First-principles data

SnAuY in No. 160, pair: Sn Y / PET-MAD, in a cluster expansion on structures that the potential relaxed and DFT didn't / fraction of antisite defects at 1000 K (ML potential cluster expansion): 0.0 %